Simulation summary

## tetragonal Ba3Mn2Hg2As2 (space group I4/mmm)
DFT (r2SCAN) results
formation energy: -0.8 eV/atom

## monoclinic Si2O(BO3)2 (space group C2)
DFT (r2SCAN) results
formation energy: -2.8 eV/atom

## monoclinic V2WO8 (space group C2)
r2SCANh results
formation energy: -2.4 eV/atom

## LiNiVF6 (space group P42nm)
DFT (PBE) results
formation energy: -2.5 eV/atom

## cubic LiCa3CCl3 (space group Pm-3m)
r2SCAN+rVV10 results
formation energy: -1.4 eV/atom

## tetragonal Rb3Mn2P2Cl (space group I4mm)
r2SCAN+rVV10 results
formation energy: -1.0 eV/atom

## KBeVO4 (space group I-4)
DFT (r2SCAN) results
formation energy: -2.7 eV/atom

## hexagonal GeSb4Te7 (space group P-3m1)
vdW-DF-cx results
formation energy: -0.1 eV/atom
experiment: formation enthalpy = -135.32 kJ/mol, or -0.11687 eV/atom (layered tetradymite-like, 298 K, silver-saturated, extrapolated from 455-505 K, EMF of galvanic cells)